First-principles data

## the reaction HN(CH3)2* → N(CH3)2* + H* on Al/Cu-terminated η2-CuAl(001) (axes b < c < a)
harmonic transition-state theory on r²SCAN+rVV10//rev-vdW-DF2 results
remark: the same calculation in rev-vdW-DF2 missed its lab check on barriers
log10(kf/s⁻¹) at 200 °C: 2.5
log10(kf/s⁻¹) at 300 °C: 4.4
log10(kf/s⁻¹) at 400 °C: 5.7
common logarithm of the rate constant of the back reaction in s⁻¹ per site, at 300 °C and unit coverages: 5.0
reactive sticking coefficient at 300 °C (log10): -0.3

## a free-standing (001) film of 6 cation layers cut from polar orthorhombic (Pca21) Hf0.5Zr0.5O2, polar axis c, Hf and Zr in alternate planes, 1×2 cell, with 2 × (OH⁻ added on the positive face and H⁺ added on the negative face), doped with 2 In for Hf and 1 O vacancy per 53 Å² cell, dopants in the outermost cation layer at the polarization's positive face
LDA on r²SCAN+rVV10 geometries results
remark: not checked against measurements; includes a lasting rearrangement of the host; sensitive to the arrangement of H
doping-induced change in the vacuum level difference (positive polar surface minus negative polar surface): 0.67 eV

## the gas-phase ligand exchange SiBr4 + TiCl4 → SiBr3Cl + TiBrCl3
transition-state theory with Eckart tunneling on PW6B95-D3(BJ)//ωB97X-D3(BJ) results
remark: not checked against measurements
log₁₀ of the second-order rate constant (cm³ molecule⁻¹ s⁻¹) in the infinite-pressure limit at 100 °C: -30.2
log₁₀ of the second-order rate constant (cm³ molecule⁻¹ s⁻¹) in the infinite-pressure limit at 200 °C: -26.9
log₁₀ of the second-order rate constant (cm³ molecule⁻¹ s⁻¹) in the infinite-pressure limit at 300 °C: -24.8
log₁₀ of the second-order rate constant (cm³ molecule⁻¹ s⁻¹) in the infinite-pressure limit at 400 °C: -23.3

## (101) face of alpha-cristobalite SiO₂ carrying 4.9 hydroxyls per square nanometre as single silanols, O atom (in F4HO2W; bonded to H and O; donating an H bond to O) of the adsorbed product of the step O-WF5* + H2O2 → O-WF4(OOH)* + HF (earlier: WF6 binds at O-H and loses F as HF), coverage 0.61 per nm²
r²SCAN ΔSCF on r²SCAN+rVV10 geometries results
remark: not checked against measurements; the product may have lower forms; less sure, as electrons probably drifted into a level that the hole pulls down
O 1s binding energy shift relative to the O atom bonded to H and O in gas-phase H₂O₂: -1.21 eV
O 1s final-state shift referenced to the O bonded to O and H in H₂O₂(g): -2.11 eV

## a shorted capacitor of wurtzite Al0.75Y0.25N (0001) between Mo(110) electrodes, 8 cation planes thick, ordered alloy with zigzag chains of the rarer cation, bcc Mo strained to fit the film, single domain
RPBE on r²SCAN+rVV10 geometries results
remark: the same calculation in r2SCAN+rVV10 missed its lab check; the electrode is strained by up to 5.1%; an interface reacted; includes any change in the interface's bonding
Φn(P away from electrode) − Φn(P toward electrode): -0.70 eV

## an intermediate of the gas-phase ligand exchange Rh(CH2CHCH2)3 + Zn(C2H5)2 → Rh(CH2CHCH2)2(C2H5) + Zn(CH2CHCH2)(C2H5), singlet, with both the old and the new bonds, off the path
ωB97X-D3(BJ) results
C-Zn Mayer bond index for the longer of the additional bonds between the reactant fragments: 0.18
Hirshfeld fragment charge (first reactant): 0.00 e

## bare GaAs(110) following fluorine adsorption, 4.4 × 10¹⁴ cm⁻² F added, removal of one surface atom as GaF3(g), 1.35 nm² cell
HSE06//r²SCAN+rVV10 results
remark: not checked against measurements; a rebuilt layer, which a real surface needn't reach; an upper bound
removal energy at the easiest site found, with any ligands taken from the surface: 3.07 eV

## gaseous [CuBr]2, name: copper monobromide dimer
binary-encounter-Bethe (BEB) theory on G0W0 levels//ωB97X-D3(BJ) results
remark: not checked against measurements
total electron ionization (EI) cross-section maximum: 14.2 Å²
electron energy at the peak of the ionisation cross section: 105 eV

## amorphous In-Ga oxide (In:Ga = 1:5), Ga atom (bonded to 4 O at 1.81 to 1.92 Å), defect-free, quenched sample 8
r2SCAN meta-GGA results
remark: such values missed their lab check; a learned potential made the glass
⁷¹Ga quadrupolar coupling constant C_Q: 21.0 MHz
asymmetry parameter of the nuclear quadrupole interaction: 0.33

## second intermediate species in hydrolytic Si–N bond scission aided by NH₃ in Si(NH₂)F₂-NHSiH₃ (a molecular model of silicon nitride) in aqueous medium, 3 further explicit waters, etchant at 1 mol/L, associative path; at this point: adduct
ωB97M-V/SMD//B3LYP-D4 results
WBI(Si–N_leaving): 0.77
IAO-derived charge of the silicon center: 1.90 e
IAO charge on the leaving N: -1.19 e
new-bond Si–O Wiberg index: 0.73

## interstitial N at the coincidence interface of RuAl(110) with O-terminated α-quartz SiO₂(0001), most stable site, one solute atom per 1.26 nm², matched at 10:6 surface cells, rotated by 0°, SiO2 strained by 1.1% and -1%
r2SCAN meta-GGA results
remark: an idealized interface, with no sites tried inside the SiO2; the partner has distorted; may not be fully relaxed; the host has moments that may be an artifact; the interface was relaxed in a higher electronic state
r_min(N–Al) measured from the solute: 1.87 Å
r_min(N–Ru) measured from the solute: 2.00 Å
QTAIM charge of the N solute: -1.79 e
Voronoi polyhedral volume of the N solute atom: 12.0 Å3

## a-In-Zn-O (cation ratio In:Zn = 1:1), Zn atom (bonded to 4 O at 1.90 to 2.06 Å) (the 3rd highest in coupling of 3 such), defect-free, quenched sample 6
r2SCAN meta-GGA results
remark: such values missed their lab check; a learned potential made the glass
⁶⁷Zn quadrupole coupling constant (C_Q): 23.8 MHz
asymmetry parameter of the nuclear quadrupole interaction: 0.73

## mono-Cl-terminated Si(100)-(2×1) (one Cl bonded to each dimer atom), etch step (*Si)2SnCl2 + Cl(g) → (*Si)SnCl3 + *Si• (Cl• breaking the Sn-Si back bond, from the Sn side; once the site has reacted with 1 Cl2; Sn in place of the reacting Si atom), 1.18 nm² cell
r²SCAN+rVV10 results
remark: not checked against measurements; includes the strain of a crowded layer; without the halogen atom's spin-orbit coupling
E_ads before reaction (negative = bound): -0.48 eV
product energy with respect to the separated reactants: -1.82 eV

## one Se atom on free-standing graphene with a six-atom hole (one ring) whose 6 rim atoms are replaced by O, at the transition state for passing through
r²SCAN+rVV10 results
vertical distance from the central plane of the sheet: 0.00 Å
q_Bader(Se): 0.00 e
on-site magnetic moment of Se within the PAW radius: 1.14 μ_B
distance from the guest Se to the nearest O atom in the sheet: 2.85 Å
largest shift in position of a sheet atom: 0.02 Å
distortion energy of the sheet: 0.02 eV

## gaseous Ir(iPr-amd)(C2H4), name: (N,N'-diisopropylacetamidinato)(ethylene)iridium
ωB97M-V//ωB97X-D3(BJ) results
cation energy change on optimisation from the neutral molecule's geometry: -0.32 eV

## amorphous multicomponent oxide with In, Ga and Zn cations in a mole ratio of 1:3:6, O atom (bonded to 2 Ga and 1 Zn; 3.56 Å from the defect) at interstitial H (charge -1; as H on metal; nearest metals Zn at 1.7 Å, Zn at 1.9 Å, Zn at 2.0 Å, Zn at 3.1 Å and Zn at 3.4 Å)
r2SCAN meta-GGA results
remark: such values missed their lab check; a learned potential made the glass; usually not the lowest form at this charge; includes a lasting rearrangement of the glass
¹⁷O quadrupolar coupling constant C_Q: 5.02 MHz
asymmetry parameter of the nuclear quadrupole interaction: 0.35

## ZnSe (space group F-43m) doped with 6.9×10²⁰ cm⁻³ Cu occupying 3.12% of the Zn sublattice, periodic array of neutral dopants, at the undoped r2SCAN lattice, no spin-orbit coupling
LAK on r²SCAN geometries results
remark: not checked against measurements; its carriers are neither clearly free nor bound; the valence band edge is ill-defined
average energy of the majority-spin Cu d-derived valence-band level, referenced to the valence band maximum: -0.24 eV
bottom of the majority-spin Cu d level in the valence band (above the valence band edge): -0.53 eV
top of the majority-spin Cu d level in the valence band above the valence band edge: -0.09 eV
filling of the majority-spin Cu d level in the valence band: 100 %
share on Cu of the majority-spin Cu d level in the valence band: 31 %

## OZn (space group P6₃mc), wurtzite structure, in uniaxial strain normal to (11-20), lateral lattice held
r2SCAN meta-GGA results
remark: not checked against measurements; approximate; only a few wavevectors were tested
true stress at the onset of the first instability (elastic): 26.5 GPa
tensile engineering strain at first instability: 18.4 %

## CH₃CH₂CH₂CH₂* → CH₃CH₂CH₂CH* + H* on θ-CuAl₂(101) (Al/Cu-terminated)
rev-vdW-DF2 results
breaking C-H bond distance at the TS: 1.92 Å
abs(ν_imag) at the TS, rigid slab: 863 cm-1
net Bader charge of the adsorbate at the transition state: -1.01 e
ZPVE correction to the forward barrier height: -0.16 eV

## amorphous multicomponent oxide with In, Ga and Zn cations in a mole ratio of 3:2:1, In atom (bonded to 6 O; 3.61 Å from the defect) at an O vacancy (charge +2; the missing O was bonded to 2 In, 1 Ga and 1 Zn; nearest metals In at 2.3 Å, In at 2.3 Å, Ga at 2.3 Å, Zn at 2.4 Å and Ga at 3.6 Å)
HSE06 on r²SCAN geometries results
remark: such values missed their lab check, which had only other elements; a learned potential made the glass; includes a lasting rearrangement of the glass
¹¹⁵In C_Q: 226 MHz

## H interstitial in amorphous Sn-Zn-O (Sn:Zn = 1:2), Fermi level at the conduction band minimum, against ½H2
DD-PBE0 results
remark: a learned potential made the glass; not checked against measurements
standard deviation over samples of the formation energy at the most stable site, charge +1: 0.12 eV
standard deviation across samples of the formation energy at the most stable site in charge state -1 (hydride only for charge -1): 0.21 eV

## Si vacancy near the interface of a SiO₂ layer on 4H-SiC(11̄00), 0.2 Å into the 4H-SiC from interface 2, at a site bonded to 3 C + 1 O
HSE06 hybrid DFT results
remark: one site in one model; a metastable level; a broken-symmetry spin state; this method missed its lab check
vertical (-1 → -2) level relative to the valence band maximum of 4H-SiC: 2.64 eV
lattice relaxation energy following the vertical -1 → -2 transition: 0.44 eV
vertical (-2 → -1) level relative to the valence band maximum of 4H-SiC: 1.75 eV
lattice relaxation energy following the vertical -2 → -1 transition: 0.44 eV
total mass-weighted displacement, -1/-2: 2.7 amu^½ Å

## clean alpha-Al₂O₃ (11̄02), ordered monolayer of the amine C12H27N (R-NH2 → RNH2*, R = dodecyl), 2.74 molecules per nm², 2 per cell
r²SCAN+rVV10 on rev-vdW-DF2 geometries results
remark: not checked against measurements
SAM formation energy per molecule vs the unfunctionalized surface and gas-phase precursor (negative if exothermic): -2.80 eV

## GaN(0001) with Cl:Ga(top) = 3:4, etch step *GaCl2 + HCl(g) → *GaCl2-Cl + H (on 1 N), where Cl is shared with Ga and Ga (HCl splitting its H-Cl bond), 1.05 nm² cell
HSE06-D3(BJ)//r²SCAN+rVV10 results
remark: not checked against measurements; a higher saddle may lie on the way; a lower path may exist; the polar slab has an unscreened field; the saddle covers only a later part of the step; the saddle covers only part of the step
reverse reaction barrier: 1.06 eV

## S-doped BAs (F-43m, 6.25% of As sites substituted, 2.3×10²¹ cm⁻³), periodic array of neutral dopants, at the undoped r2SCAN lattice, no spin-orbit coupling
TASK on r²SCAN geometries results
remark: not checked against measurements
EF relative to the CB edge (undoped host, rigid bands, equal number of added electrons): 0.464 eV
Fermi-level density of states N(EF) for the same number of electrons in rigid host bands: 8.9e+21 per eV per cm³

## NF₃ on the bare palladium (111) surface, coverage 0.95 per nm², intact
rev-vdW-DF2 results
remark: at best metastable, as a reacted form is lower in r2SCAN+rVV10
shortest interfacial N-Pd bond, adsorbate N to substrate Pd: 2.26 Å

## CH₃/NiAl(110) (Al/Ni termination, Cp precoverage 3.7 nm⁻²), 1.64 nm² cell
optB88-vdW//rev-vdW-DF2 results
remark: the same calculation in rev-vdW-DF2 missed its lab check on clean surfaces; the clean surface's cell may differ in width
change in E_ads with respect to the pristine surface (positive = less strongly bound): -0.15 eV

## protolytic equilibrium [Cd(C₆H₄O₂)(H₂O)₃] ⇌ H⁺ + [Cd(C₆H₄O₂)(OH)(H₂O)]⁻ + H₂O in aqueous medium, ligand, in any protonation state: catecholate
DLPNO-CCSD(T)/CBS//B3LYP-D4 plus ωB97M-V/SMD solvation with no outer waters and a literature proton hydration energy results
remark: the same calculation in ωB97M-V/SMD missed its lab check; the method's mean absolute error on like measurements is 4.4 log units
ionisation constant pKa at 25 °C: 12.3

## bare Re(0001), ordered monolayer of the thiol C12H26S (R-SH → RS* + ½ H2, R = dodecyl), 4.36 molecules per nm², 2 per cell
r²SCAN+rVV10 on rev-vdW-DF2 geometries results
remark: not checked against measurements
SAM formation energy per molecule vs the unfunctionalized surface and gas-phase precursor (negative if exothermic): -3.21 eV
work function Φ of the uncoated substrate: 5.17 eV

## H/Au(100) with 0.7 H atoms nm⁻² adsorbed on the originally clean surface, reaction H(g) → H(surface), 1.34 nm² cell
r²SCAN+rVV10 results
remark: this method missed its lab check
cumulative average reaction energy up to this coverage, starting from zero: -2.32 eV

## monoclinic HfO₂, complex of a Si-for-Hf substitution and a Si-for-Hf substitution, charge +1, spin 1/2, about C1 symmetry, nucleus: O with 3 Hf at 2.07 to 2.17 Å and 1 O at 2.13 Å, 2.13 Å from the atom with the most spin
r²SCAN on HSE06 geometries results
remark: in a test radical the isotropic part was over 25% off the all-electron value
¹⁷O hyperfine coupling (Axx + Ayy + Azz)/3: -92.5 MHz
¹⁷O dipolar hyperfine coupling T (A∥ = a_iso + 2T): -71.6 MHz

## (SH + H)/Ge(100)-(2×1) (one pair on each dimer, every SH on the same side of the row), etch step (*Ge)2(*GeH)Ge(SH) + HCl(g) → (*Ge)2(*GeH)GeCl + H2S(g) (HCl replacing SH), at the Ge that starts bonded to S at 2.27, Ge at 2.45, Ge at 2.46 and Ge at 2.51 Å, whose 2.27 Å bond breaks, 1.28 nm² cell
r²SCAN+rVV10 results
ZPE correction to the activation energy from the adsorbed state: 0.00 eV
ZPE correction to the transition-state energy relative to the separated reactants: 0.05 eV
ZPE correction to the reactant adsorption energy: 0.05 eV
change in zero-point energy from isolated reactants to isolated products: 0.00 eV